Calculated properties

intermetallic Ti₃FeIrGa₃ (P6̄) was studied in DFT-r2SCAN, where its near-Fermi-level density of states (DOS, window half-width ≈ 0.4 eV) equals 0.513 states/eV per atom, its largest normal-mode wavenumber at the simulation cell's Brillouin-zone center equals 304.7 cm^-1 and its excess enthalpy over a mechanical mixture of P6̄2m Ti₃Ir₂Ga₃ and P6̄2m Ti₃Fe₂Ga₃ equals -13.79 meV per atom.
Within DFT-r2SCAN, intermetallic Ti₈Ni₂AgPd (I4/mmm) is found to have a near-Fermi-level density of states (DOS, window half-width ≈ 0.4 eV) of 0.728 states/eV per atom, a largest normal-mode wavenumber at the simulation cell's Brillouin-zone center of 317.8 cm^-1 and an excess enthalpy over a mechanical mixture of P4/mmm Ti₄NiPd and P4/mmm Ti₄NiAg of 8.773 meV per atom.